K2CaC2O6 (space group No. 166), CB electrons
functional: r²SCAN + spin-orbit coupling
maximum power factor divided by relaxation time at 300 K with a Seebeck coefficient magnitude of at least 100 μV/K: 3.8 ×10¹⁰ W/(m K² s)
maximum power factor divided by relaxation time at 600 K with a Seebeck coefficient magnitude of at least 100 μV/K: 17 ×10¹⁰ W/(m K² s)

C10H8O6Zn (space group No. 15)
functional: r²SCAN and r²SCAN+rVV10
highest longitudinal-optic (LO) polar mode frequency: 3208 cm⁻¹

LiP (lithium monophosphide) (space group No. 14), holes in the valence band
functional: HSE06 + spin-orbit coupling
(S²σ/τ)_max at T = 300 K: 12 ×10¹⁰ W/(m K² s)
(S²σ/τ)_max at T = 600 K: 36 ×10¹⁰ W/(m K² s)
(S²σ/τ)_max at T = 900 K: 56 ×10¹⁰ W/(m K² s)

Ga2Al2Sb2O9 (space group Pbam)
functional: r2SCAN meta-GGA
electron polaron coupling constant α: 2.32
electron-polaron binding energy E_b: 146 meV
electron polaron effective mass: 1.1 m_e
valence-band Fröhlich constant: 5.31
polaron binding energy for holes: 350 meV
mean energy of the longitudinal polar phonons: 61 meV